Within MACE-MPA-0 (machine-learned potential), CuAlTe2 (R3m, No. 160) is found to have an elastic stiffness constant C44 of 14.46 GPa, a ν_VRH of 0.332, a speed of sound (longitudinal, polycrystalline) of 3.726 km/s, a polycrystalline transverse sound velocity of 1.870 km/s and a Debye temperature Θ_D from the average sound velocity of 205.1 K. When CuAlTe2 (chalcopyrite, I-42d) is measured, the Debye temperature is 303 K.

Within rVV10, SnMgTe2 (P3m1) is found to have an elastic stiffness constant C44 of 7.17 GPa and a ν_VRH of 0.337.

Within Stillinger-Weber (force field), HgZn4S5 (I-4) is found to have an elastic stiffness constant C44 of 28.10 GPa, a ν_VRH of 0.365, a speed of sound (longitudinal, polycrystalline) of 4.816 km/s, a polycrystalline transverse sound velocity of 2.223 km/s and a Debye temperature Θ_D from the average sound velocity of 271.1 K.

Within optPBE-vdW, Ba2SrNAs (P4/mmm, No. 123) is found to have an elastic stiffness constant C44 of 30.08 GPa, a ν_VRH of 0.216, a speed of sound (longitudinal, polycrystalline) of 4.078 km/s, a polycrystalline transverse sound velocity of 2.455 km/s and a Debye temperature Θ_D from the average sound velocity of 258.9 K.

Na2MgH4 (I4/mmm, No. 139) was studied in PET-OMat-S+D3(BJ) (machine-learned potential), where its elastic stiffness constant C44 equals 23.53 GPa, its ν_VRH equals 0.208, its speed of sound (longitudinal, polycrystalline) equals 6.625 km/s, its polycrystalline transverse sound velocity equals 4.024 km/s and its Debye temperature Θ_D from the average sound velocity equals 580.8 K.

Within PET-OMAD-S (machine-learned potential), ordered Hg0.375Zn0.625S0.625Se0.375 (P3m1, No. 156) is found to have an elastic stiffness constant C44 of 20.91 GPa, a ν_VRH of 0.334, a speed of sound (longitudinal, polycrystalline) of 3.906 km/s, a polycrystalline transverse sound velocity of 1.949 km/s and a Debye temperature Θ_D from the average sound velocity of 230.6 K.

In4Al2As3P3 (P3m1, No. 156) was studied in PET-OMat-S (machine-learned potential), where its elastic stiffness constant C44 equals 27.20 GPa, its ν_VRH equals 0.271, its calculated Vickers hardness (empirical relation) equals 4.755 GPa, its speed of sound (longitudinal, polycrystalline) equals 4.757 km/s, its polycrystalline transverse sound velocity equals 2.665 km/s and its Debye temperature Θ_D from the average sound velocity equals 298.3 K.

Within PET-MAD-S 1.6 (machine-learned potential), Ta2W3Nb2 (R-3m, No. 166) is found to have an elastic stiffness constant C44 of 57.70 GPa, a ν_VRH of 0.338, a speed of sound (longitudinal, polycrystalline) of 4.074 km/s, a polycrystalline transverse sound velocity of 2.015 km/s and a Debye temperature Θ_D from the average sound velocity of 261.6 K.

MgScRh (I4mm, No. 107) was studied in PBEsol, where its elastic stiffness constant C44 equals 56.42 GPa, its bulk resistivity × MFP, directional mean equals 50.55 10⁻¹⁶ Ω m², its ν_VRH equals 0.280, its speed of sound (longitudinal, polycrystalline) equals 4.974 km/s, its polycrystalline transverse sound velocity equals 2.752 km/s and its Debye temperature Θ_D from the average sound velocity equals 347.7 K.

Rb2MgCl2Br2 (I4/mmm, No. 139) was studied in MACE-MPA-0 (machine-learned potential), where its elastic stiffness constant C44 equals 5.43 GPa, its ν_VRH equals 0.293, its speed of sound (longitudinal, polycrystalline) equals 3.076 km/s, its polycrystalline transverse sound velocity equals 1.665 km/s and its Debye temperature Θ_D from the average sound velocity equals 174.0 K.

Within PET-OMAD-S (machine-learned potential), α-MgH2 is found to have an elastic stiffness constant C44 of 32.34 GPa, a ν_VRH of 0.273, a speed of sound (longitudinal, polycrystalline) of 7.945 km/s, a polycrystalline transverse sound velocity of 4.443 km/s and a Debye temperature Θ_D from the average sound velocity of 682.8 K.

ordered CdSnS1.5Se0.5 (R3m, No. 160) was studied in PET-OMAD-S (machine-learned potential), where its elastic stiffness constant C44 equals 31.33 GPa, its ν_VRH equals 0.337, its speed of sound (longitudinal, polycrystalline) equals 4.020 km/s, its polycrystalline transverse sound velocity equals 1.992 km/s and its Debye temperature Θ_D from the average sound velocity equals 236.7 K.

ordered ZnS0.8Se0.2 (I-4, No. 82) was studied in PET-OMAD-S (machine-learned potential), where its elastic stiffness constant C44 equals 45.12 GPa, its ν_VRH equals 0.307, its speed of sound (longitudinal, polycrystalline) equals 5.084 km/s, its polycrystalline transverse sound velocity equals 2.681 km/s and its Debye temperature Θ_D from the average sound velocity equals 329.8 K.

Ca2AsI (R-3m) was studied in PET-OMAD-S (machine-learned potential), where its elastic stiffness constant C44 equals 17.04 GPa, its ν_VRH equals 0.231, its speed of sound (longitudinal, polycrystalline) equals 3.768 km/s, its polycrystalline transverse sound velocity equals 2.228 km/s and its Debye temperature Θ_D from the average sound velocity equals 237.0 K.

Within SevenNet-l3i5 (machine-learned potential), LaScCN2O2 (P3m1, No. 156) is found to have an elastic stiffness constant C44 of 13.96 GPa, a ν_VRH of 0.428, a speed of sound (longitudinal, polycrystalline) of 5.715 km/s, a polycrystalline transverse sound velocity of 2.024 km/s and a Debye temperature Θ_D from the average sound velocity of 281.8 K.

RuCo2NiSi8 (P4/mmm, No. 123) was studied in PBEsol, where its elastic stiffness constant C44 equals 68.24 GPa, its ν_VRH equals 0.394, its speed of sound (longitudinal, polycrystalline) equals 6.773 km/s, its polycrystalline transverse sound velocity equals 2.833 km/s and its Debye temperature Θ_D from the average sound velocity equals 404.0 K.

PdNiSi4 (R-3m, No. 166) was studied in PET-OMat-S (machine-learned potential) (remark: doubtful: it relaxed to a cell whose proportions differ from the given one's by over 8%), where its elastic stiffness constant C44 equals 27.84 GPa, its ν_VRH equals 0.388, its speed of sound (longitudinal, polycrystalline) equals 5.815 km/s, its polycrystalline transverse sound velocity equals 2.490 km/s and its Debye temperature Θ_D from the average sound velocity equals 340.9 K.

Within PET-OMat-S (machine-learned potential), Sr3Ag2Cd2P4 (P-3m1) is found to have an elastic stiffness constant C44 of 28.37 GPa, a ν_VRH of 0.252, a speed of sound (longitudinal, polycrystalline) of 4.359 km/s, a polycrystalline transverse sound velocity of 2.509 km/s and a Debye temperature Θ_D from the average sound velocity of 287.3 K.

Within PET-OMat-S (machine-learned potential), PtAg5 (P-6m2, No. 187) is found to have an elastic stiffness constant C44 of 26.23 GPa, a ν_VRH of 0.351, a speed of sound (longitudinal, polycrystalline) of 3.624 km/s, a polycrystalline transverse sound velocity of 1.734 km/s and a Debye temperature Θ_D from the average sound velocity of 224.7 K.

Within PET-MAD-S 1.6 (machine-learned potential), Mo8Pd (I4/mmm, No. 139) is found to have an elastic stiffness constant C44 of 84.65 GPa, a ν_VRH of 0.326, a speed of sound (longitudinal, polycrystalline) of 5.370 km/s, a polycrystalline transverse sound velocity of 2.731 km/s and a Debye temperature Θ_D from the average sound velocity of 363.2 K.

SrTiF6 (R-3m, No. 166) was studied in PET-MAD-S 1.6+D3(BJ) (machine-learned potential), where its elastic stiffness constant C44 equals 21.64 GPa, its ν_VRH equals 0.335, its speed of sound (longitudinal, polycrystalline) equals 5.020 km/s, its polycrystalline transverse sound velocity equals 2.502 km/s and its Debye temperature Θ_D from the average sound velocity equals 357.9 K.

Sc2HfIr2 (P-3m1) was studied in PET-MAD-S 1.6 (machine-learned potential), where its elastic stiffness constant C44 equals 59.74 GPa, its ν_VRH equals 0.339, its speed of sound (longitudinal, polycrystalline) equals 4.160 km/s, its polycrystalline transverse sound velocity equals 2.051 km/s and its Debye temperature Θ_D from the average sound velocity equals 253.3 K.

TaNiSi4 (R-3m, No. 166) was studied in PET-OMat-S (machine-learned potential), where its elastic stiffness constant C44 equals 85.16 GPa, its ν_VRH equals 0.301, its speed of sound (longitudinal, polycrystalline) equals 5.846 km/s, its polycrystalline transverse sound velocity equals 3.117 km/s and its Debye temperature Θ_D from the average sound velocity equals 420.7 K.

Within MACE-MPA-0 (machine-learned potential), ZrNi2In (P6_3/mmc, No. 194) is found to have an elastic stiffness constant C44 of 53.38 GPa, a ν_VRH of 0.311, a speed of sound (longitudinal, polycrystalline) of 5.093 km/s, a polycrystalline transverse sound velocity of 2.665 km/s and a Debye temperature Θ_D from the average sound velocity of 350.1 K.

Hf2ZrRh (P4/mmm) was studied in PET-MAD-S 1.6 (machine-learned potential), where its elastic stiffness constant C44 equals 62.40 GPa, its ν_VRH equals 0.317, its speed of sound (longitudinal, polycrystalline) equals 3.768 km/s, its polycrystalline transverse sound velocity equals 1.952 km/s and its Debye temperature Θ_D from the average sound velocity equals 240.1 K.

ordered Cd0.8Hg0.2Te (R3m, No. 160) was studied in Stillinger-Weber (force field), where its elastic stiffness constant C44 equals 16.98 GPa, its ν_VRH equals 0.308, its speed of sound (longitudinal, polycrystalline) equals 3.273 km/s, its polycrystalline transverse sound velocity equals 1.724 km/s and its Debye temperature Θ_D from the average sound velocity equals 177.2 K.

MgGa2Ge (P4/mmm, No. 123) was studied in PET-OMAD-S (machine-learned potential), where its elastic stiffness constant C44 equals 8.48 GPa, its ν_VRH equals 0.407, its speed of sound (longitudinal, polycrystalline) equals 3.697 km/s, its polycrystalline transverse sound velocity equals 1.466 km/s and its Debye temperature Θ_D from the average sound velocity equals 188.9 K.

Within PET-MAD-S 1.6 (machine-learned potential), B3N2P (I-4m2, No. 119) is found to have an elastic stiffness constant C44 of 300.6 GPa, a ν_VRH of 0.173, a calculated Vickers hardness (empirical relation) of 31.76 GPa, a speed of sound (longitudinal, polycrystalline) of 12.64 km/s, a polycrystalline transverse sound velocity of 7.947 km/s and a Debye temperature Θ_D from the average sound velocity of 1325 K.

Within PET-OMat-S (machine-learned potential), Ta2V3Fe (R-3m, No. 166) is found to have an elastic stiffness constant C44 of 88.73 GPa, a ν_VRH of 0.321, a speed of sound (longitudinal, polycrystalline) of 5.382 km/s, a polycrystalline transverse sound velocity of 2.766 km/s and a Debye temperature Θ_D from the average sound velocity of 377.5 K.

Within PET-OMat-S (machine-learned potential), SrRuZn (P-6m2, No. 187) is found to have an elastic stiffness constant C44 of 24.96 GPa, a ν_VRH of 0.332, a speed of sound (longitudinal, polycrystalline) of 3.781 km/s, a polycrystalline transverse sound velocity of 1.898 km/s and a Debye temperature Θ_D from the average sound velocity of 221.1 K.

KVF2Cl2 (P4/mmm, No. 123) was studied in PET-OMat-S (machine-learned potential), where its elastic stiffness constant C44 equals 11.61 GPa, its ν_VRH equals 0.288, its speed of sound (longitudinal, polycrystalline) equals 5.347 km/s, its polycrystalline transverse sound velocity equals 2.917 km/s and its Debye temperature Θ_D from the average sound velocity equals 347.8 K.

Within PET-OMat-S (machine-learned potential), WZnAl2 (I-4m2, No. 119) is found to have an elastic stiffness constant C44 of 103.2 GPa, a ν_VRH of 0.209, a speed of sound (longitudinal, polycrystalline) of 5.756 km/s, a polycrystalline transverse sound velocity of 3.493 km/s and a Debye temperature Θ_D from the average sound velocity of 467.3 K.